| formula | space group | system | theory | result |
|---|---|---|---|---|
| Ba3(BO3)(PO4) | P63mc | - | r2SCAN meta-GGA | mean net atomic charge of Ba from Bader analysis 1.63 e; mean net atomic charge of B from Bader analysis 2.40 e; mean net atomic charge of P from Bader analysis 3.84 e; mean net atomic charge of O from Bader analysis -1.59 e |
| Cu2Fr2F7 | C2/m | - | r2SCAN meta-GGA | electron effective mass 10.00 m0 |
| TiIn3Sc3Se8 | R-3m | - | r2SCAN+rVV10 | bulk elastic modulus 40 GPa |
| TiCoBi2O6 | R3 | - | r2SCAN+U | maximum integrated spin magnetization within an atomic sphere 2.58 μB |
| Na2(SH)(SeH) | Pmc21 | - | r2SCAN meta-GGA | electron effective mass for density of states calculations 0.42 m0; CB effective density of states at 300 K 6.8e+18 per cm³; energy separation between the two lowest conduction bands 0.77 eV; hole effective mass mh* 1.6 m0; density of states effective mass of holes 3.9 m0; effective density of states in the valence band at 300 K 1.9e+20 per cm³ |
| Al6Cu6La | Immm | - | r2SCAN meta-GGA | unscreened plasma frequency 5.18 eV; square root of the mean-square Fermi velocity 7.97 ×10⁵ m/s; figure of merit ρ0λ 15.2 ×10⁻¹⁶ Ω m²; plasma frequency along the direction where it is lowest 4.67 eV; plasma frequency along the direction where it is highest 6.00 eV; ρ × λ (best axis) 11.2 ×10⁻¹⁶ Ω m² |
| CaCrOTe2 | C2/m | - | r2SCAN meta-GGA | DOS at the Fermi level 0.34 per eV per atom |
| SnU2Tl2Se6 | C2/m | - | r2SCAN+rVV10 | DOS at the Fermi level 0.20 per eV per atom |
| PuTlRb2Cl6 | P21/c | - | r2SCAN+rVV10 | magnetic moment at the Pu site 4.70 μB |
| CuRuGd | Imma | Ru-99 Moessbauer spectrometry | r2SCAN meta-GGA | Ru Mössbauer isomer shift with respect to ruthenium metal 0.04 mm/s; Ru quadrupole coupling constant -0.35 mm/s; zz component of the Ru electric-field-gradient tensor in its principal axis system -4.55 ×10²¹ V/m²; (Vxx − Vyy)/Vzz at the Ru site 0.02 |
| Ga3Cs2 | I4/mmm | - | r2SCAN meta-GGA | mean atoms-in-molecules (AIM) basin volume for Cs 37.4 Å³; mean atoms-in-molecules (AIM) basin volume for Ga 28.5 Å³ |
| C22H26N4O4 | P-1 | - | r2SCAN+rVV10 shifted to the HSE06 gap | refractive index at 589 nm for light polarized at 41° to b 1.62; real part of the refractive index at 589 nm with the electric field 25° off the a axis 1.71; n(589 nm) at 41° from c 1.81 |